Simulation summary

## IrGe$_{4}$ (space group P3$_{1}$21), Pt replacing Ir, sublattice concentration 1/6
optB88-vdW results
remark: doubtful: it includes the strain energy of another functional's geometry
substitution energy: -0.1 eV

## Ag$_{3}$Cu (space group P$\bar{6}$m2), Zn replacing Cu, sublattice concentration 1/9
HSE06 results
substitution energy: -0.4 eV

## CaTi$_{2}$O$_{4}$ (space group Cmcm), Al replacing Ti, sublattice concentration 1/12
GAM results
substitution energy: 0.6 eV

## Mg$_{2}$WRh$_{3}$ (space group P4/mmm), Au replacing Rh (next to 8 Mg and 4 Rh), sublattice concentration 1/12
HSE06 results
substitution energy: -0.2 eV

## β-CuCNS (space group R3m), Al replacing Cu, sublattice concentration 1/8
r2SCAN+SOC results
substitution energy: 1.9 eV

## Ti2InS (space group R-3m), Hf substituting for Ti, 1 in 14
PET-OMat-S (machine-learned potential) results
substitution energy: 0.1 eV

## rock salt gallium telluride (space group Fm$\bar{3}$m), Bi replacing Ga, sublattice concentration 1/27
MACE-MPA-0 (machine-learned potential) results
substitution energy: 0.2 eV

## Nb2AlC MAX phase (space group P63/mmc), Be substituting for Al, 1 in 8
HSE06 results
substitution energy: 1.4 eV

## ZrSn$_{3}$Se$_{8}$ (space group P2/m), Bi replacing Se (site 1 of 3), sublattice concentration 1/16
PET-OMat-S+D3(BJ) (machine-learned potential) results
substitution energy: 1.0 eV

## In$_{8}$N$_{3}$As$_{5}$ (space group I$\bar{4}$m2), S replacing As (site 2 of 2), sublattice concentration 1/10
HSE06 results
substitution energy: -1.3 eV

## Rh$_{3}$AuZn$_{4}$ (space group Pmmm), Ni replacing Zn (next to 4 Au and 4 Rh), sublattice concentration 1/16
WC results
remark: doubtful: it includes the strain energy of another functional's geometry
substitution energy: 1.3 eV

## ordered Hf$_{0.5}$Ti$_{0.5}$Se$_{1.5}$Te$_{0.5}$ (space group P3m1), Sb replacing Te, sublattice concentration 1/4
rev-vdW-DF2 results
remark: doubtful: it includes the strain energy of another functional's geometry
substitution energy: 1.2 eV

## HfZr$_{4}$MoN$_{6}$ (space group P3m1), Pb replacing Zr (site 1 of 4), sublattice concentration 1/16
PBEsol results
substitution energy: 6.0 eV

## Ta$_{5}$Si$_{3}$ (pentatantalum trisilicide) (space group Fmmm), Cr replacing Si (9-fold site), sublattice concentration 1/12
mBEEF results
remark: doubtful: it includes the strain energy of another functional's geometry
substitution energy: 3.1 eV

## MgB$_{4}$ (magnesium tetraboride) (space group Pnma), Ag replacing Mg, sublattice concentration 1/8
HSE06 results
substitution energy: 2.4 eV

## ZrTe$_{5}$ (zirconium pentatelluride) (space group Cmcm), Pd replacing Zr, sublattice concentration 1/6
r2SCAN results
remark: doubtful: it includes the strain energy of another functional's geometry
substitution energy: 3.9 eV

## CaZrMn$_{4}$Si$_{4}$ (space group P4/mmm), Ta replacing Zr, sublattice concentration 1/4
PBEsol results
substitution energy: 1.6 eV

## Pt$_{3}$NiSe$_{8}$ (space group R$\bar{3}$m), Co replacing Pt, sublattice concentration 1/12
PBEsol results
remark: doubtful: it includes the strain energy of another functional's geometry
substitution energy: 0.4 eV

## ordered Ba$_{0.5}$Ca$_{0.5}$Te$_{2}$ (space group P4/nbm), Na replacing Ca, sublattice concentration 1/8
LDA results
remark: doubtful: it includes the strain energy of another functional's geometry
substitution energy: 1.8 eV

## Mg3Cd3Se5Te (space group P3m1), As substituting for Se (site 5 of 5), 1 in 20
HSE06 results
remark: doubtful: it includes the strain energy of another functional's geometry
substitution energy: 3.1 eV

## low cristobalite (silica), Se replacing Si, sublattice concentration 1/8
PBEsol results
substitution energy: 7.8 eV

## Cd2ZnSeTe2 (space group P3m1), Sb substituting for Te (site 3 of 4), 1 in 16
TM results
remark: doubtful: it includes the strain energy of another functional's geometry
substitution energy: 1.4 eV

## Rb$_{6}$HgS$_{4}$ (space group P6$_{3}$mc), N replacing S (8-fold site), sublattice concentration 1/16
PET-OMat-S (machine-learned potential) results
substitution energy: 4.7 eV

## Ni3N (space group P6322), Mg substituting for Ni, 1 in 18
r2SCAN results
substitution energy: -0.6 eV